| formula | symmetry | system | method | remark | result |
|---|---|---|---|---|---|
| zinc-blende BN | F-43m | V(N)-mediated S(N) diffusion, +2 charge state | r²SCAN | - | migration barrier in all three dimensions 7.34 eV; energy of the highest saddle point for an impurity jump 5.54 eV |
| bixbyite In2O3 | Ia-3 | V(O)-mediated F(O) diffusion, +1 charge state | r²SCAN | r2SCAN's barrier changed by -0.48 eV from the smaller supercell to the larger, so it may not be converged in the cell's size; The final single points moved r2SCAN's barrier by +0.17 eV, so it depends on the k-points, or on which electronic state a run finds; At the lowest form or the saddle a carrier is only weakly bound, and spreads over much of the supercell | migration barrier in all three dimensions 1.38 eV; energy of the highest saddle point for an impurity jump 1.07 eV |
| wurtzite AlN | - | Pt(i) migration, neutral | RPA+ on r2SCAN's orbitals | this method missed its lab check | migration barrier in the (0 0 1) plane 1.36 eV |
| 3C-SiC | - | Zr(i) migration, +2 charge state | r²SCAN | If the spin changes on the way, to 2 unpaired electrons, the barrier in r2SCAN could be as low as 1.84 eV; this method missed its lab check | migration energy for three-dimensional diffusion 1.96 eV |
| polar orthorhombic HfO2 | - | Si(i) migration, neutral | RPA+ on HSE06's orbitals | this method missed its lab check | energy barrier to migration along [0 0 1] 1.44 eV |
| corundum Al2O3 | R-3c | V(Al)-mediated Mg(Al) diffusion, -4 charge state | HSE | 1 of the search's elastic bands or relaxations gave no result, which could hide a lower path; The guest and the vacancy have formal charges of one sign, so they may repel, and be kept together only by the definition | migration barrier in the (0 0 1) plane 2.49 eV; energy of the highest saddle point for an impurity jump 2.39 eV |
| zinc-blende InP | F-43m | V(P)-mediated N(P) diffusion, -1 charge state | r²SCAN | - | migration barrier in all three dimensions 1.99 eV; energy of the highest saddle point for an impurity jump 1.99 eV |
| CuAu-I-type MnPt | - | Mn vacancy hopping, path: the easiest | r2SCAN on a learned potential's paths | - | E_mig 1.31 eV |
| GaAlSb2 | P-4m2 | Al vacancy hopping, ion charge: 3, path: the easiest | HSE06 on a learned potential's paths | - | E_mig 1.77 eV |
| zinc-blende ZnS | - | Mo(i) migration, neutral | RPA+ on r2SCAN's orbitals | At the highest saddle the closed shell isn't the lowest electronic state; If the spin changes on the way, to 4 unpaired electrons, the barrier in r2SCAN could be as low as 0.73 eV; If the spin changes on the way, to 4 unpaired electrons, the barrier in HSE06 could be as low as 0.77 eV; If the spin changes on the way, to 2 unpaired electrons, the barrier in r2SCAN in the smaller cell could be as low as 1.20 eV; r2SCAN's gap at that k-point is only 0.35 eV in one structure, and the RPA is unsure at small gaps; this method missed its lab check | migration energy for three-dimensional diffusion 1.93 eV |
| wurtzite ZnO | P6_3mc | F(i) migration, -1 charge state | r²SCAN | - | migration barrier in the (0 0 1) plane 0.72 eV; 3D migration energy Em (upper bound) 0.83 eV |
| LiI | - | I migration by the vacancy mechanism, rock-salt, charge +1 | CCSD(T) embedded in RPA+ | - | E_mig for a single NN jump of 4.26 Å 0.67 eV |
| Ba3In2O6 | I4/mmm | Ba migration by the interstitial mechanism, charge: 2, path: the easiest | HSE06 on a learned potential's paths | - | E_mig 0.62 eV |
| MgCdTe2 | R3m | Mg migration by the interstitial mechanism, charge: 2, path: the easiest | r2SCAN+rVV10 on a learned potential's paths | - | E_mig 0.74 eV |
| CaF2 | Fm-3m | Ru migration by the interstitial mechanism, fluorite-type, charge +1, unpaired electrons: 3 | r²SCAN | 1 of the search's elastic bands or relaxations gave no result, which could hide a lower path; r2SCAN's barrier changed by -0.36 eV from the smaller supercell to the larger, so it may not be converged in the cell's size | migration barrier in all three dimensions 2.65 eV |
| zinc-blende ZnSe | - | H(i) migration, -1 charge state | RPA+ on HSE06's orbitals | this method missed its lab check | migration energy for three-dimensional diffusion 1.08 eV |